Calculated properties

DFT (LDA) predicts that GaN2Sc (C2/m) has a formation enthalpy of -1.29 eV atom⁻¹.
PET-OMat-S (machine-learned potential) gives CdHg4ZnTe6 (Cm) a bulk modulus B of 34 GPa.